| Formula | Symmetry | System | Theory | Remark | Result |
|---|---|---|---|---|---|
| bare Ir(111) | - | surface Ir atom (bonded to 9 Ir, and to C and Al of the adsorbate; 0.2 Å above the adsorbate-free surface's top heavy atom) beside intact adsorbed AlMe2(OiPr), coverage 0.98 per nm² | r2SCAN ΔSCF on r2SCAN+rVV10 geometries | its lab check passed, but had no case like this; partly dissociated, with a bond stretched by over 18% | Ir 4f7/2 binding energy (referenced to the Fermi level, calibrated to one measured line) 60.55 eV; XPS chemical shift of Ir 4f7/2 from the substrate component -0.26 eV; initial-state contribution to the Ir 4f7/2 core-level shift relative to the substrate peak -0.45 eV; Ir 4f7/2 core-level shift from the substrate line (final-state part only) 0.19 eV |
| one Pd atom adsorbed on 4% biaxially tensile-strained free-standing pristine monolayer h-BN | - | adsorption geometry, 72-atom sheet under periodic boundary conditions | r2SCAN+rVV10 | - | highest occupied level relative to vacuum on the atom side -4.89 eV; E_LUMO vs. vacuum level on the side with the atom -2.50 eV |
| aqueous cleavage of the Si-O bond of Si(OH)3-OPO(OH)2 (a cluster model of phosphosilicate glass) by water (helped by H3PO4) | - | microsolvated by 3 extra waters, 1 mol/L etchant, associative route | ωB97M-V/SMD//B3LYP-D4 | this method missed its lab check | electronic complexation energy (reactant complex minus separated reactants) -82.1 kJ/mol; electronic energy of TS1 (Si–O bond formation) relative to the isolated reactants -44.3 kJ/mol; electronic energy of adduct IM1 with respect to the separated reactants -52.4 kJ/mol; electronic energy of the hydrogen-transfer transition state (TS2) referenced to the infinitely separated reactants -48.3 kJ/mol; electronic energy change on forming the second intermediate (an adduct) from the isolated reactants -51.0 kJ/mol; electronic energy of the third transition state (Si–O bond breaking) with respect to the separated reactants -47.6 kJ/mol |
| Cu_4 on H-terminated Si(100)-(2×1), one H per dimer atom | - | - | r2SCAN+rVV10 | this method missed its lab check; reactions weren't searched for, so a lower one may exist | relative energy of the surface-bond-cleaving geometry versus the lowest-lying intact geometry -0.94 eV |
| β-Si3N4(0001) with surface group densities of 6.0 nm⁻² (OH) and 6.0 nm⁻² (NH) | - | trichloro(cyclopentadienyl)hafnium adsorbed, lateral cell area: 1.50 nm² | transition-state theory on optB88-vdW//r2SCAN+rVV10 | not checked against measurements; includes a surface proton's move; the slab has a lower form | Arrhenius E_des for intact molecular desorption at 250 °C 1.16 eV; log10(k_des/s⁻¹) for molecular desorption at 150 °C 5.0; log10(k_des/s⁻¹) for molecular desorption at 250 °C 7.6; log10(k_des/s⁻¹) for molecular desorption at 350 °C 9.4; log10(k_des/s⁻¹) for molecular desorption at 450 °C 10.7 |
| aqueous cleavage of the Hf-N bond of Hf(NH2)3-NHHf(NH2)3 (a cluster model of a nitrogen-rich nitride of Hf) by HF2⁻ | - | 3 additional explicit waters, etchant concentration 1 mol L⁻¹, via initial coordination of the entering ligand to the metal, not the lowest route located | r2SCAN-D4/SMD//B3LYP-D4 | this method missed its lab check; the metal has fewer neighbors than in many solids, so may react far more easily than its film; the metal may hold too few waters; ωB97M-V's barriers on metals are below measured ones; forms with a further bridge, which can be much lower, were left out | Gibbs free energy barrier at 25 °C (largest rise from the reactants or any preceding minimum) 42.2 kJ/mol |
| water-solvated SiH3-H | - | reactant state, dash marks the bond to be attacked | B3LYP-D4/C-PCM | - | Si(central)–H(leaving) bond length 1.484 Å |
| clean (100)-oriented TiN surface | - | reaction Ru(chd)(CO)3 → C9H7O3Ru* + H* (by C-H scission, on the surface's metal atoms; Ru(chd)(CO)3 = tricarbonyl(1,3-cyclohexadiene)ruthenium) at a full inhibitor layer of butanethiol (bound by BuSH → C4H9S* + ½ H2; 5.6 per nm²), 1.78 nm² periodic slab, gas held at 10 Pa | transition-state theory on r2SCAN+rVV10 | not checked against measurements; from a constrained structure, not a true saddle; its electronic state is in doubt; the inhibitors move aside, over an unknown barrier; the reference layer relaxed to a lower form; with estimated vibrations | kB T² d ln k/dT for the reaction from the adsorbed state at 250 °C 5.33 eV; log10 of the attempt frequency for reaction from the adsorbed state in s⁻¹ at 250 °C 12.3; log10 of the forward rate constant from the adsorbed state (s⁻¹) at 250 °C -39.0 |
| reaction CCHCHCHC* → CHCHCHC* + C* on Si-terminated ZrSi2(021) (axes c < a < b) | - | - | RPBE//rev-vdW-DF2 | - | barrier height from the adsorbed reactant to the transition state 0.98 eV |
| α-AlF3(01-12) at its fivefold site | - | ligand transfer F* + HCOOH → HCOO* + HF, which hands HCOO to a top Al atom (originally bonded to 5 F), 1.92 nm² cell | r2SCAN+rVV10 | - | zero-point energy correction to the activation barrier, relative to the adsorbed state -0.08 eV; zero-point correction to the apparent activation barrier, measured from the separated reactants 0.00 eV; zero-point vibrational energy correction to the adsorption energy before reaction 0.08 eV; difference in zero-point vibrational energy between the separated products and the separated reactants -0.03 eV |
| gaseous Si(NH2)4 | - | name: tetraaminosilane | ωB97M-V//ωB97X-D3(BJ) | - | N 2p character of the vertically ionized orbital 98 %; r_rms of the orbital vacated on vertical ionisation 2.0 Å |
| pristine α-Al2O3(0001) | - | ordered monolayer of the thiol C10H5F17S (R-SH → RS* + H*, R = 1H,1H,2H,2H-perfluorodecyl, H* on a surface anion), 3.41 molecules per square nanometre, with 2 in the computational cell | r2SCAN+rVV10 on rev-vdW-DF2 geometries | this kind of calculation missed its lab check; such changes were mostly too negative | coating-induced vacuum level shift without band bending 1.00 eV |
| clean Mo(110) slab | - | etch step CH3F(g) → CH3 (on 3 Mo) + F (on 3 Mo) (CH3F breaking its C-F bond), lateral cell area of 1.12 nm² | r2SCAN+rVV10 | its electronic state is in doubt | zero-point energy correction to the activation barrier, relative to the adsorbed state -0.17 eV; zero-point vibrational energy correction to the adsorption energy before reaction 0.04 eV |
| cleavage of adsorbed CCCC into CCC* and C* at the CsCl-type RuSi(110) surface terminated by Ru and Si atoms | - | - | rev-vdW-DF2 | this method missed its lab check; the surface itself rearranges | barrier height from the adsorbed reactant to the transition state 1.54 eV |
| reaction SiOF(OH)(g) + e⁻ → SiF(OH)⁺(g) + O(g) + 2e⁻ | - | - | CCSD(T)//ωB97X-D3(BJ) | not checked against measurements | thermochemical threshold at 0 K 15.38 eV |
| Ag-doped Rh(110) (one substitutional dopant, site 5.2 Å below the surface) | - | - | BEEF-vdW on rescaled rev-vdW-DF2 geometries | the same calculation in rev-vdW-DF2 missed its lab check on pure metals | substitutional energy of Ag at the Rh site (μ_Ag and μ_Rh from the pure solids) 1.09 eV |
| non-crystalline Ga-Zn oxide of metal composition Ga:Zn = 1:1 | - | O atom (bonded to 1 Ga and 3 Zn at 1.84 to 2.03 Å), melt-quench model no. 1, without defects | LAK on r2SCAN geometries | such values missed their lab check; a learned potential made the glass | ¹⁷O NMR quadrupolar coupling parameter C_Q 1.74 MHz |
| hydrogen-free silicon oxycarbide glass with 9 atomic percent carbon (simulated as Si42C10O64) | - | reaction Si-O + HF → Si-F + H-O of one molecule with one Si-O bond, in the activated complex formed at one typical bond 1.6 Å long, with 3 O and 1 C around the attacked silicon and 2 Si around the outgoing oxygen at 131° to the bond | r2SCAN+rVV10 | the glass is a bond-switching model; the attacked bond doesn't fully break; a higher saddle may lie on the way | partial charge of the attacked silicon from Bader analysis 3.12 e; QTAIM charge of the leaving O atom -1.53 e; net Bader charge on the reacting molecule's F -0.84 e; Bader charge on the transferred H atom 0.69 e |
| an interstitial O2 molecule in amorphous InGaZnO4 | - | at a site beside a void where it rests at charge 0 as a triplet O2 molecule, with O bonded to In at 2.62 Å, and O bonded to no metal, Fermi level at the conduction band minimum, against O2 gas | HSE | a learned potential made the glass; not checked against measurements, and a related check on crystals missed; without dispersion; one site in one model; includes a lasting rearrangement of the glass | energy of formation for charge state -2 -0.59 eV |
| otherwise H-passivated (110) surface of Ge | - | band of the Ge-H stretch of GeH bonded to three Ge (2 modes per cell) at the reacting site after the step SiH4(g) → SiH3* + H* (at two bonded surface atoms (bare Ge and bare Ge)), lateral cell size 1.4 nm² | rev-vdW-DF2 | the product may have lower forms | ω_harm (intensity-weighted mean) 1950 1/cm |
| Pt(111)/wz-Al0.67Sc0.33N(0001)/Pt(111) heterostructure under short-circuit conditions | - | 8 cation planes thick, ordered alloy with zigzag chains of the rarer cation, fcc Pt strained to fit the film, single domain, with 1 N added for each outermost cation at its top interface, polarized toward the top interface | RPBE on r2SCAN+rVV10 geometries | not checked against measurements | n-type Schottky barrier shift at the top interface with respect to the stoichiometric case -0.46 eV |
| gas-phase reaction WHCl5 → WCl5 + H | - | - | r2SCAN-D4//PBE0-D3(BJ) | not checked against measurements; spin-orbit coupling is treated only roughly | bond dissociation enthalpy at 298 K 148.3 kJ/mol |
| vacant O site near the boundary between non-crystalline Al2O3 and non-crystalline InGa3Zn2O8 | - | distance from interface 1 into the amorphous Al2O3: 1.2 Å | TASK | one site in one model; shallow levels aren't counted; a nearby site is lower; a lower state of another sort isn't counted; includes a wider rearrangement of the stack; a lower structure may be missing | equilibrium trap charge state with EF at Ev of a-InGa3Zn2O8 2 e; charge state of lowest formation energy at the conduction band minimum of amorphous InGa3Zn2O8 0.00 e |
| Al3Sc | Pm-3m | interstitial boron (B_i) diffusion, p(B2H6) = p(H2) = 1 bar, assuming a dilute solution and no compound formation | r2SCAN + harmonic transition-state theory | not checked against measurements | log10 permeability in atoms/(m·s) at 100 °C -15.2; log10 permeability in atoms/(m·s) at 400 °C 4.0; log10 permeability in atoms/(m·s) at 800 °C 12.9 |
| a-Al3O3N | - | reaction Al-N + H2O → Al-OH + H-N of one molecule with one Al-N bond, Al–N 1.78 Å, one bond taken as typical, target Al linked to 2 O and 2 N, outgoing N linked to 4 Al at 94°/110°/116° to the bond | rev-vdW-DF2 on r2SCAN+rVV10 geometries | the same calculation in r2SCAN+rVV10 missed its lab check on reaction energies; a learned potential made the glass; other bonds change too; the search is unsure in glasses with a metal; the attacked bond doesn't fully break | energy change on reaction, starting from the free gas and the gas-free glass (negative when favoured) 0.92 eV |
| 3C-SiC | F-43m | Sc on C's site | HSE | not checked against measurements | lowest stable charge state 0.00 e |
| the reaction SiClCH2CHCH2* → CH2CHCH2* + SiCl* on Ni/Si-terminated NiSi(111) | - | - | rev-vdW-DF2 | not checked against measurements; the surface itself rearranges | reaction energy relative to isolated adsorbed species, without coadsorbate interactions -0.71 eV |
| SiClN(CH3)2 adsorbed on Si-terminated C54-TiSi2(111) | - | - | r2SCAN+rVV10//rev-vdW-DF2 | the same calculation in rev-vdW-DF2 missed its lab check | ΔEf (references: CH4(g), NH3(g), SiH4(g), HCl(g), H2(g)) 0.06 eV |
| isolated system of one neutral silicon atom and one neutral bromine atom | - | lowest-energy electronic state found | scalar-relativistic r2SCAN | - | energy of the HOMO with the atoms 1.8 Å apart -3.58 eV; energy of the HOMO with the atoms 2 Å apart -4.02 eV |
| zb-AlN:Dy with Dy on 33.3% of cation sites | - | relaxed lattice parameters and positions (zero stress), one Al32Dy16N48 SQS, no configurational averaging | DFT-LDA | the same calculation in HSE06 missed its lab check; 4f levels left out | computed band gap (counting any defect levels) 2.56 eV |
| chlorine-passivated silicon (001) surface with 2×1 periodicity | - | reaction H2(g) + Cl* → H* + HCl(g) (exchange with a surface group; the two bonds swap partners) at a surface Ge atom next to Si, 2.36 nm² slab cell | transition-state theory on rev-vdW-DF2//r2SCAN+rVV10 | not checked against measurements; other bonds change too | log rate (base 10, s⁻¹ per free site) with the gas at 1 Torr as the initial state, at 400 °C -8.3; log rate (base 10, s⁻¹ per free site) with the gas at 1 Torr as the initial state, at 600 °C -5.5; log rate (base 10, s⁻¹ per free site) with the gas at 1 Torr as the initial state, at 800 °C -3.7; log rate (base 10, s⁻¹ per free site) with the gas at 1 Torr as the initial state, at 1000 °C -2.5 |
| gas-phase dissociative ionization e⁻ + MgH(iPr) → Mg(iPr) + H⁺ + 2 e⁻ | - | - | r2SCAN-D4//ωB97X-D3(BJ) | not checked against measurements | thermochemical threshold at 0 K 16.35 eV |